Simulation summary

At the AM05 level, orthorhombic Mo2TiNbN4 [Pmmm] shows a volume of 9.9 Å³ per atom.
According to PBE, hexagonal Ca3NbCAs2 [P-6m2] has a calculated Eg of 0.00 eV.
According to PET-OMat-S (machine-learned potential), trigonal BaMg2Bi2 [P-3m1] has a single-crystal elastic constant C44 of 20.36 GPa, a Poisson's ratio (Hill) of 0.256, a polycrystalline longitudinal sound velocity of 3.165 km/s, a shear sound speed (polycrystalline) of 1.812 km/s and a θD from elastic constants of 183.0 K.
At the PBEsol level, ilmenite-type ZnSnO3 (+3% biaxial strain in (0001), no Poisson relaxation) shows an E(ε) − E(0) of 25.55 meV per atom and a ⟨σ∥⟩ (tension positive) of 11.45 GPa.
At the PET-OMAD-S+D3(BJ) (machine-learned potential) level, Ir2ZnB2 [I4/mmm] (-2.4% biaxial strain in the (001) plane) shows a softest optical mode frequency at q = 0 (negative if unstable) of 131.7 cm⁻¹.
At the PBEsol level, orthorhombic SnSi3CGe3 [Pmm2] shows an enthalpy of formation of 0.25 eV atom⁻¹.
At the PBE level, tetragonal ordered Sc0.5Ga0.5N [P4/mmm] ((100) in-plane biaxial strain of +1%) shows a volume of 10.9 Å³ per atom.
According to PET-MAD-S 1.6+D3(BJ) (machine-learned potential), hexagonal La2SSe2 [P-6m2] (remark: without LO-TO splitting) has a highest phonon wavenumber at q = 0 (without LO–TO splitting) of 314 cm⁻¹.
According to WC, tetragonal SrPbTi2O6 [I-42m] has a calculated minimum direct band gap of 2.013 eV.
According to PBE, monoclinic ordered Hf0.5Zr0.5O2 [Pc] ((010) in-plane biaxial strain of +1.5%) has a first-shell Zr bond distance (max.) of 2.319 angstrom and a relative change in the (010) interplanar spacing of -0.991 %.
According to MEAM (force field), L10 FePd (under 7.5 GPa pressure) has a volume of 13.1 Å³ per atom.
According to MACE-MPA-0 (machine-learned potential), tetragonal Sr2LaBiO6 [P4/mmm] has a softest optical mode frequency at q = 0 (negative if unstable) of -144.1 cm⁻¹.